First-principles data

Crystal, Space group, Case, Method, Result
Ga2TeSe2, "Cc, monoclinic", -, r2SCAN+rVV10, nearest neighbours (Ga–Se) 2.45 Å; nearest neighbours (Ga–Te) 2.53 Å
ZnAl2Se4, P-42m, -, DFT-r2SCAN, distance to the next valence band 0.00 eV
CaBiCoO5, P21/c, -, r2SCAN+U, electron mass (at 6° from [101]) 1.1 m_e; electron mass (along b) 1.5 m_e; electron mass (at 15° from [10−1]) 1.7 m_e
IrRuMgBa3O9, "P-3m1, trigonal", iridium-193 Mössbauer spectra, DFT-r2SCAN, isomer shift against Ir metal (Ir) -0.07 mm/s